DFT results

Crystal & Space group & Theory & Computed band gap [eV] \\
\hline
BaLa2Ge5 & Fdd2 & HSE & 0.0 \\